DFT results

We ran r²SCAN on titanium boride (Ti₆B) in P-31c (without spin polarization) and found that its volume is 16.3 Å³/atom.
We ran r²SCAN on chromium vanadium sulfide (CrVS₃) in P2₁/m and found that its formation energy is -1.13 eV/atom.
When Mn3Fe13 in Amm2 is calculated with r²SCAN, the bulk modulus is 133 GPa.
We ran r²SCAN on lithium thallium chloride (Li₃TlCl₆) in C2/m and found that its shear modulus is 12 GPa and its Young's modulus is 30 GPa.
We ran r²SCAN on the (10-1) surface plane of cadmium beryllium indium bromide (Cd₇BeIn₁₆Br₃₂) in C2/m and found that its surface energy is 0.05 J/m2.
We ran r²SCAN on the (10-11) surface of Ti2AlO in P63/mmc and found that its work function is 3.83 eV.
When the (100) surface plane of dysprosium magnesium silicide (Dy₂MgSi₂) in P4/mbm is calculated with r²SCAN, the surface energy is 1.46 J/m2.
When Ni4TiGeO8 in Cm is calculated with r2SCAN+U, the density is 5.54 g/cm³ and the energy above competing phases is 85 meV/atom.
We ran r2SCAN+D4 on AsGe₃Te₆ in P2₁/m and found that its formation energy is 0.04 eV/atom.
We ran r²SCAN on SrAlSiH in P3m1 and found that its density is 3.12 g/cm³, its energy above competing phases is -54 meV/atom and its cohesive energy is 3.62 eV/atom.
When yttrium silicide (Y₂Si) in Pnma is calculated with r²SCAN, the density is 4.46 g/cm³, the energy above competing phases is 55 meV/atom, the cohesive energy is 4.94 eV/atom and the states at Fermi level is 0.37 per eV per atom.
We ran r2SCAN+rVV10 on InGa7Sb8 in F-43m and found that its bulk modulus is 54 GPa.
We ran r2SCAN+rVV10 on the Li-Zn-Ga compound LiZn₃Ga in Cmcm and found that its shear modulus is 44 GPa and its Young's modulus is 108 GPa.
We ran r²SCAN on a neutral vacant Mn site in manganese platinum antimonide (MnPt₅Sb) in P4/mmm and found that its change of the net moment by a vacancy is -4.96 μB.
We ran r²SCAN on the (110) surface plane of Ni-Zn-Ga compound NiZnGa in P4₂/mmc (without spin polarization) and found that its surface energy is 1.50 J/m2.
When the Mg-Ag compound Mg₅Ag₄ in I4/mmm is calculated with r²SCAN, the formation energy is -0.19 eV/atom.